Computed values

Cs3LaLu2S6 [Cm, monoclinic] by PBEsol -> lowest optical phonon at the zone centre (negative if imaginary) 53.39 cm⁻¹, mean electronic relative permittivity 5.261, long-wavelength refractive index (mean over directions) 2.294